With r2SCAN, we obtain for SnNiTi (Pnma, No. 62) a reflectance (450 nm) of 45 %, a reflectance (550 nm) of 45 %, a reflectance (633 nm) of 50 % and a reflectance (650 nm) of 51 %. Calculations on HfP2O7 (P21/c, No. 14) with r2SCAN yield a mean electron mass of 1.70 electron masses.